Calculated properties

Within PBEsol, AcAg2BSe4 (I222) is found to have a Voigt–Reuss–Hill shear modulus of 23.53 GPa, a VRH Young's modulus of 63.12 GPa, a frequency of the highest optical mode at Γ in the computed cell of 568.7 cm^-1, a Poisson's ratio (Voigt–Reuss–Hill average) of 0.341, a polycrystalline longitudinal sound velocity of 3.675 km s⁻¹ and a polycrystalline transverse sound velocity of 1.803 km s⁻¹. Within r²SCAN, Zn2PdRh (P4/mmm, tetragonal) is found to have a resistivity ρ at 300 K of 3.8 micro-ohm cm. PbGe2Si2 (Imm2, orthorhombic) was studied in PET-OMAD-S (machine-learned potential), where its B_0 equals 59 GPa. ordered ZnS0.625Te0.375 (P3m1, trigonal) was studied in Stillinger-Weber (force field), where its lowest q = 0 optical phonon frequency ν_opt (minus sign if imaginary) equals 28.78 cm^-1. Within PET-OMAD-S (machine-learned potential), AuZr4Ge (I422, tetragonal) (remark: without LO-TO splitting) is found to have an ω_max(Γ) of 227 cm^-1. Zn3InAlSe3S3 (P1) was studied in r²SCAN, where its mean bond length at the S site for 3-fold coordination equals 2.369 angstrom. Within HSE06, Co4PtNi (P6/mmm) (remark: doubtful: the run may have ended in a false, metastable or unconverged electronic or spin state) is found to have a lowest q = 0 optical phonon frequency ν_opt (minus sign if imaginary) of -471.0 cm^-1. Within r²SCAN0, BeZnTe2 (Pmn21) (+2.4% uniaxial strain along [001], other dimensions held) is found to have a calculated E_gap of 3.63 eV.